Simulation summary

Q: What does r2SCAN, harmonic give for BiMg16Si7O31F (R3m)?
A: The lowest Γ-point optical phonon frequency (r2SCAN, negative if imaginary) is 96 cm⁻¹, the r2SCAN frequency of the highest-lying Γ phonon before the LO-TO correction is 925 cm⁻¹, the lowest r2SCAN vibrational frequency among modes that double the unit cell (negative for an imaginary mode) is 76 cm⁻¹, the softest unstable phonon frequency calculated with the r2SCAN functional (negative, or 0 if there is none) is 0 cm⁻¹, the highest r2SCAN phonon frequency is 968 cm⁻¹ and the r2SCAN phonon frequency averaged over all modes is 457 cm⁻¹.

Task: estimate the r2SCAN+rVV10, harmonic result for Ba10CuB5N12 (P42/m).
Answer: lowest Γ-point optical phonon frequency (r2SCAN, negative if imaginary) -17 cm⁻¹, r2SCAN frequency of the highest-lying Γ phonon before the LO-TO correction 1699 cm⁻¹, lowest r2SCAN vibrational frequency among modes that double the unit cell (negative for an imaginary mode) -6 cm⁻¹, softest unstable phonon frequency calculated with the r2SCAN functional (negative, or 0 if there is none) -17 cm⁻¹ and highest r2SCAN phonon frequency 1699 cm⁻¹

Q: What does r2SCAN, harmonic give for Sc15VRu8OsPt7 (Cm) (element: V)?
A: The lowest Γ-point optical phonon frequency (r2SCAN, negative if imaginary) is 80 cm⁻¹, the r2SCAN frequency of the highest-lying Γ phonon before the LO-TO correction is 339 cm⁻¹, the lowest r2SCAN vibrational frequency among modes that double the unit cell (negative for an imaginary mode) is 46 cm⁻¹, the softest unstable phonon frequency calculated with the r2SCAN functional (negative, or 0 if there is none) is 0 cm⁻¹, the highest r2SCAN phonon frequency is 341 cm⁻¹ and the r2SCAN phonon frequency averaged over all modes is 180 cm⁻¹.

Q: What does r2SCAN, harmonic give for LaTa2Ru3 (P4/mmm)?
A: The lowest Γ-point optical phonon frequency (r2SCAN, negative if imaginary) is 61 cm⁻¹, the r2SCAN frequency of the highest-lying Γ phonon before the LO-TO correction is 232 cm⁻¹, the lowest r2SCAN vibrational frequency among modes that double the unit cell (negative for an imaginary mode) is -37 cm⁻¹, the softest unstable phonon frequency calculated with the r2SCAN functional (negative, or 0 if there is none) is -37 cm⁻¹ and the highest r2SCAN phonon frequency is 232 cm⁻¹.

Task: estimate the r2SCAN, harmonic result for K2ReO4 (I4/mmm).
Answer: lowest Γ-point optical phonon frequency (r2SCAN, negative if imaginary) -121 cm⁻¹, r2SCAN frequency of the highest-lying Γ phonon before the LO-TO correction 774 cm⁻¹, lowest r2SCAN vibrational frequency among modes that double the unit cell (negative for an imaginary mode) -111 cm⁻¹, softest unstable phonon frequency calculated with the r2SCAN functional (negative, or 0 if there is none) -121 cm⁻¹ and highest r2SCAN phonon frequency 802 cm⁻¹

Task: estimate the r2SCAN, harmonic result for Mg2Nb2O7 (C2/m).
Answer: lowest Γ-point optical phonon frequency (r2SCAN, negative if imaginary) -6 cm⁻¹, r2SCAN frequency of the highest-lying Γ phonon before the LO-TO correction 923 cm⁻¹, lowest r2SCAN vibrational frequency among modes that double the unit cell (negative for an imaginary mode) -49 cm⁻¹, softest unstable phonon frequency calculated with the r2SCAN functional (negative, or 0 if there is none) -49 cm⁻¹ and highest r2SCAN phonon frequency 1010 cm⁻¹

Q: What does r2SCAN, harmonic give for rocksalt NbC?
A: The lowest Γ-point optical phonon frequency (r2SCAN, negative if imaginary) is 512 cm⁻¹, the r2SCAN frequency of the highest-lying Γ phonon before the LO-TO correction is 512 cm⁻¹, the lowest r2SCAN vibrational frequency among modes that double the unit cell (negative for an imaginary mode) is 87 cm⁻¹, the softest unstable phonon frequency calculated with the r2SCAN functional (negative, or 0 if there is none) is 0 cm⁻¹, the highest r2SCAN phonon frequency is 649 cm⁻¹ and the r2SCAN phonon frequency averaged over all modes is 376 cm⁻¹.
In experiments on it, the zone-centre TO phonon is 17 THz (zone-centre optical mode, TO and LO not distinguished).

Task: estimate the harmonic phonons (r2SCAN, with PBEsol+U's Born charges) result for Sr6Cr2Ge3WO18 (P-3m1).
Answer: lowest Γ-point optical phonon frequency (r2SCAN, negative if imaginary) -16 cm⁻¹, r2SCAN frequency of the highest-lying Γ phonon before the LO-TO correction 866 cm⁻¹, lowest r2SCAN vibrational frequency among modes that double the unit cell (negative for an imaginary mode) 49 cm⁻¹ and highest r2SCAN phonon frequency 866 cm⁻¹

Q: What does r2SCAN, harmonic give for Ga3F8 (C2/c)?
A: The lowest Γ-point optical phonon frequency (r2SCAN, negative if imaginary) is 25 cm⁻¹, the r2SCAN frequency of the highest-lying Γ phonon before the LO-TO correction is 660 cm⁻¹, the lowest r2SCAN vibrational frequency among modes that double the unit cell (negative for an imaginary mode) is 16 cm⁻¹, the softest unstable phonon frequency calculated with the r2SCAN functional (negative, or 0 if there is none) is 0 cm⁻¹, the highest r2SCAN phonon frequency is 661 cm⁻¹ and the r2SCAN phonon frequency averaged over all modes is 298 cm⁻¹.

Task: estimate the r2SCAN, harmonic result for KSr5Mn6O18 (P6_3/mcm).
Answer: lowest Γ-point optical phonon frequency (r2SCAN, negative if imaginary) 27 cm⁻¹, r2SCAN frequency of the highest-lying Γ phonon before the LO-TO correction 715 cm⁻¹, lowest r2SCAN vibrational frequency among modes that double the unit cell (negative for an imaginary mode) 43 cm⁻¹, softest unstable phonon frequency calculated with the r2SCAN functional (negative, or 0 if there is none) 0 cm⁻¹, highest r2SCAN phonon frequency 715 cm⁻¹ and r2SCAN phonon frequency averaged over all modes 340 cm⁻¹

Task: estimate the r2SCAN, harmonic result for KHf2N3 (I4/mmm).
Answer: lowest Γ-point optical phonon frequency (r2SCAN, negative if imaginary) 147 cm⁻¹, r2SCAN frequency of the highest-lying Γ phonon before the LO-TO correction 816 cm⁻¹, lowest r2SCAN vibrational frequency among modes that double the unit cell (negative for an imaginary mode) 64 cm⁻¹, softest unstable phonon frequency calculated with the r2SCAN functional (negative, or 0 if there is none) 0 cm⁻¹, highest r2SCAN phonon frequency 957 cm⁻¹ and r2SCAN phonon frequency averaged over all modes 329 cm⁻¹

Q: What does r2SCAN, harmonic give for Hf3CuBe5 (P-62m)?
A: The lowest Γ-point optical phonon frequency (r2SCAN, negative if imaginary) is 90 cm⁻¹, the r2SCAN frequency of the highest-lying Γ phonon before the LO-TO correction is 612 cm⁻¹, the lowest r2SCAN vibrational frequency among modes that double the unit cell (negative for an imaginary mode) is -134 cm⁻¹, the softest unstable phonon frequency calculated with the r2SCAN functional (negative, or 0 if there is none) is -134 cm⁻¹ and the highest r2SCAN phonon frequency is 613 cm⁻¹.